DFT results

1. Al3Co2Fe3 [No. 160], pressure: 3 GPa: PBEsol+DMFT maximum PM-phase persistent d-shell moment 2.251 μ_B, max. instantaneous d moment 2.562 μ_B
2. Mn5SeTe4 [No. 119]: PBEsol+DMFT (remark: not the ground state) maximum PM-phase persistent d-shell moment 4.829 μ_B, max. instantaneous d moment 4.847 μ_B
3. ZrRhAl5 [P4/mmm]: PBEsol+DMFT maximum PM-phase persistent d-shell moment 0.000 μ_B, max. instantaneous d moment 1.075 μ_B, QP mass enhancement 1.007
4. Y5Nb2O12 [C2/m]: PBEsol+DMFT maximum PM-phase persistent d-shell moment 0.095 μ_B, max. instantaneous d moment 1.413 μ_B, QP mass enhancement 1.178
5. AsMnNa [No. 129]: PBEsol+DMFT (remark: not the ground state) maximum PM-phase persistent d-shell moment 2.741 μ_B, max. instantaneous d moment 3.119 μ_B
6. hexagonal Mn3Ge [P63/mmc]: PBEsol+DMFT maximum PM-phase persistent d-shell moment 3.104 μ_B, max. instantaneous d moment 3.380 μ_B
7. Cr2N [No. 136]: PBEsol+DMFT maximum PM-phase persistent d-shell moment 0.610 μ_B, max. instantaneous d moment 2.098 μ_B, QP mass enhancement 1.705
8. Mo2MnS2Se4 [P3m1]: PBEsol+DMFT (remark: not the ground state) maximum PM-phase persistent d-shell moment 2.687 μ_B, max. instantaneous d moment 3.036 μ_B